Q: What does DFT-r2SCAN give for monoclinic sodium metathioantimonite?
A: The ε(0) is 24.0.

Task: estimate the DFT-r2SCAN result for gamma-BBe2FO3.
Answer: ε(0) 4.1

Task: estimate the r²SCANh result for Zn8Se7S (space group F-43m).
Answer: ε(0) 9.0

Task: estimate the DFT-HSE06 result for ZrNbO3N (space group P21/c).
Answer: ε(0) 30.3

Q: What does PBE0 give for monoclinic Er4O24RbTa2TlW4 (space group P2, No. 3)?
A: The ε(0) is 20.1.

Experimentally, PbTiO3 (P4mm) has a static permittivity of 190 (ceramic, bulk).
Q: What does r²SCANh give for rhombohedral PbTiO3 (lead titanium oxide) (space group R3m, No. 160)?
A: The ε(0) is 192.2.

Measurements on NiWO4 (P2/c) find a static permittivity of 19.7 (298 K, eps33, at 5-500 kHz).
Task: estimate the r²SCAN+U, with HSE06's ε∞ result for triclinic NiWO4 (nickel(II) tungstate) (space group P-1, No. 2).
Answer: ε(0) 14.6

Task: estimate the r²SCANh result for TiTaO3N (space group P21).
Answer: ε(0) 25.7

Task: estimate the r²SCANh result for tetragonal AuIr4Li5Sc4Sn5W (space group I-4, No. 82).
Answer: ε(0) 26.3

Task: estimate the DFT-HSE06 result for monoclinic Hf2N3Nb3O9Ti (space group P21, No. 4).
Answer: ε(0) 23.0

Task: estimate the r²SCAN+U, with HSE06's ε∞ result for monoclinic Be4CuO5 (space group C2, No. 5).
Answer: ε(0) 12.9

Task: estimate the r²SCANh result for monoclinic AuGa2NaS4 (space group Cm, No. 8).
Answer: ε(0) 7.6